DFT results

compound, symmetry, case, method, separation of the calcium–oxygen neighbours most extended by the load when sheared to 0% strain [Å], separation of the calcium–oxygen neighbours most extended by the load when sheared to 1.4% strain [Å], separation of the calcium–oxygen neighbours most extended by the load when sheared to 3.5% strain [Å], separation of the calcium–oxygen neighbours most extended by the load when sheared to 7% strain [Å], separation of the calcium–oxygen neighbours most extended by the load when sheared to 10.5% strain [Å]
calcium oxide, Fm-3m, "in shear on (110) along [1-10], other stresses relaxed", r2SCAN, 2.396, 2.413, 2.441, 2.492, 2.549